Computed values

Calculations on the reaction CH2CO* → CH2C* + O* on Ru(10-15) with optB88-vdW//rev-vdW-DF2 (remark: not checked against measurements) yield a ΔE<sub>rxn</sub> (species adsorbed separately) of -1.06 eV.
Calculations on dissociative splitting of H<sub>2</sub>(ads) to 2 H(ads) over Al-terminated Al<sub>3</sub>Ta (110) with rev-vdW-DF2 (remark: not checked against measurements) yield a ΔE<sub>rxn</sub> (species adsorbed separately) of 0.18 eV.